Compound  Space group  Theory  Enthalpy of formation [eV per atom]
YRu3Ni2  P6/mmm  PET-OMat-S (machine-learned potential)  -0.10
Sc2AsS  R-3m, no. 166  HSE06  -1.84